Compound  Space group  Theory  Minimum first-shell coordination distance d_min of Se [Å]  Longest center-to-vertex distance in the Se coordination polyhedron [Å]
Sn2S3Se  Pm, monoclinic  PBE+D3(BJ)  2.690  2.693
Pb2SeTe  Pm  DFT-r2SCAN  3.025  3.262
TaHfSe4  P2/m  PBE+D3(BJ)  2.603  2.656
Mg3Cd4HgSe8  Pm  DFT (LDA)  2.545  2.624